{"formula": "Ge(111):H (1 ML H on the top Ge atoms) after adsorption of 0.8 O per nm²", "case": "1.25 nm^2 surface supercell", "xc": "HSE06//r2SCAN+rVV10", "remark": "r2SCAN+rVV10 missed its lab check on level shifts", "highest occupied state of the slab's upper half relative to the vacuum level [eV]": -4.76, "LUMO level of the upper half of the slab relative to vacuum [eV]": -3.60}
{"formula": "initially bare ZrO2(-111) (monoclinic phase) + 1.5 HCl/nm² adsorbed", "case": "1.33 nm^2 surface supercell", "xc": "r2SCAN+rVV10", "highest occupied state of the slab's upper half relative to the vacuum level [eV]": -7.13, "LUMO level of the upper half of the slab relative to vacuum [eV]": -2.92}
{"formula": "GaN (10-10) slab with every top Ga bonded to one F and every top N to one H, after 4.1 N/nm² were exchanged, each N for 3 F", "case": "0.99 nm^2 surface supercell", "xc": "HSE06//r2SCAN+rVV10", "highest occupied state of the slab's upper half relative to the vacuum level [eV]": -10.01, "LUMO level of the upper half of the slab relative to vacuum [eV]": -6.11}
{"formula": "tetragonal SrTiO3(001) (SrO termination), clean at the outset, after O→Cl exchange of 7.4 O per nm² with 2 Cl per O removed", "case": "1.21 nm^2 surface supercell", "xc": "HSE06//r2SCAN+rVV10", "remark": "a rebuilt layer, which a real surface needn't reach", "highest occupied state of the slab's upper half relative to the vacuum level [eV]": -8.28, "LUMO level of the upper half of the slab relative to vacuum [eV]": -4.82}